Computed values

an O vacancy in amorphous In-Y oxide (In:Y = 5:1) (11 sampled sites that can trap electrons, Fermi level at the conduction band minimum) was studied in HSE06 (remark: a learned potential made the glass; not checked against measurements), where its percentage of sites whose stable charge state is +2 equals 82 % and its percentage of sites whose stable charge state is 0 equals 18 %.
oxygen vacancy in amorphous In–Mg–O (In:Mg = 5:1) (over 20 sampled electron-trap-capable sites, EC − EF = 0 eV) was studied in HISS (remark: a learned potential made the glass; not checked against measurements), where its percentage of sites whose stable charge state is +2 equals 70 % and its percentage of sites whose stable charge state is 0 equals 30 %.
Within HSE06 (relaxed in HSE06), oxygen vacancy in amorphous In–Zn–O (In:Zn = 1:1) (over 24 sampled electron-trap-capable sites, EC − EF = 0 eV) (remark: a learned potential made the glass; not checked against measurements) is found to have a percentage of sites whose stable charge state is +2 of 79 % and a percentage of sites whose stable charge state is 0 of 21 %.